DFT results

| compound | system | method | result |
|---|---|---|---|
| the transition state of the gas-phase abstraction Ir(acac)(cod) + CH3 → Ir(CH3C(O)CHC(CH2)O)(cod) + CH4 | doublet path; acac: acetylacetonate, cod: 1,5-cyclooctadiene | ωB97X-D3(BJ) | C-H distance (breaking bond) 1.29 Å; C-H Mayer bond order (breaking bond) 0.56; C-H distance (forming bond) 1.40 Å; C-H Mayer bond order (forming bond) 0.49 |
| the gas-phase abstraction Cu(hfac)(cod) + H → Cu(cyclo[CH2CH2CHCHCH2CHCHCH])(hfac) + H2 | cod: 1,5-cyclooctadiene, hfac: hexafluoroacetylacetonate | ωB97X-D3(BJ) | C-H distance (reacting bond in the first reactant) 1.10 Å; C-H Mayer bond order (reacting bond in the first reactant) 0.95; Hirshfeld charge on the Cu in the first reactant 0.42 e; Hirshfeld charge on the C at the reaction site in the first reactant -0.07 e |
| gas-phase adduct of Co(CO)3 with CH4 preceding oxidative addition to form CoH(CH3)(CO)3 | multiplicity: doublet | ωB97X-D3(BJ) | C-H distance (bond that the reaction breaks) 1.12 Å; C-H Mayer bond order (bond that the reaction breaks) 0.90; Co-C distance (bond that the reaction forms) 2.41 Å; Co-C Mayer bond order (bond that the reaction forms) 0.21; Co-H distance (bond that the reaction forms) 1.95 Å; Co-H Mayer bond order (bond that the reaction forms) 0.10 |
| product complex of the gas-phase abstraction Ni(acac)2 + NH2 → Ni(CH3C(O)CHC(CH2)O)(acac) + NH3 | quartet; acac: acetylacetonate | ωB97X-V | C-H distance (bond that the reaction breaks) 5.76 Å; C-H Mayer bond order (bond that the reaction breaks) 0.00; N-H distance (bond that the reaction forms) 1.02 Å; N-H Mayer bond order (bond that the reaction forms) 0.97 |
| reactant complex of the gas-phase abstraction Ir(EtCp)(CO)2 + CH3 → Ir(cyclo[C(CHCH3)CHCHCHCH])(CO)2 + CH4 | multiplicity: doublet | ωB97X-D3(BJ) | C-H distance (bond that the reaction breaks) 1.10 Å; C-H Mayer bond order (bond that the reaction breaks) 0.94; C-H distance (bond that the reaction forms) 2.92 Å; C-H Mayer bond order (bond that the reaction forms) 0.00 |
| transition structure for forming Ga(CH2)(CH3)2 and NH3 from Ga(CH3)3 and NH2 by gas-phase abstraction | on the S = 1/2 spin surface | ωB97X-D3(BJ) | C-H distance (breaking bond) 1.36 Å; C-H Mayer bond order (breaking bond) 0.54; N-H distance (forming bond) 1.39 Å; N-H Mayer bond order (forming bond) 0.36 |
| the gas-phase abstraction Si(CH3)4 + CH3 → Si(CH2)(CH3)3 + CH4 | - | ωB97X-D3(BJ) | C-H distance (reacting bond in the first reactant) 1.10 Å; C-H Mayer bond order (reacting bond in the first reactant) 0.93; Hirshfeld charge on the C at the reaction site in the first reactant -0.24 e |
| reactant complex of the gas-phase abstraction Cu(Me-amd) + OH → Cu(CH3NC(CH3)NCH2) + H2O | doublet; Me-amd: N,N'-dimethylacetamidinate | ωB97X-D3(BJ) | C-H distance (bond that the reaction breaks) 1.10 Å; C-H Mayer bond order (bond that the reaction breaks) 0.97; O-H distance (bond that the reaction forms) 4.32 Å; O-H Mayer bond order (bond that the reaction forms) 0.00 |
| the gas-phase abstraction Ti(CH3CH(CH3)O)4 + H → Ti(CH3CH(CH3)O)3(CH3C(CH3)O) + H2 | - | ωB97X-D3(BJ) | C-H distance (reacting bond in the first reactant) 1.11 Å; C-H Mayer bond order (reacting bond in the first reactant) 0.93; Hirshfeld charge on the Ti in the first reactant 0.60 e; Hirshfeld charge on the C at the reaction site in the first reactant 0.04 e |
| transition state of the gas-phase abstraction Cu(P(CH3)3)(acac) + NH2 → Cu(P(CH2)(CH3)2)(acac) + NH3 | doublet path; acac: acetylacetonate | ωB97X-D3(BJ) | C-H distance (breaking bond) 1.51 Å; C-H Mayer bond order (breaking bond) 0.51; N-H distance (forming bond) 1.26 Å; N-H Mayer bond order (forming bond) 0.48 |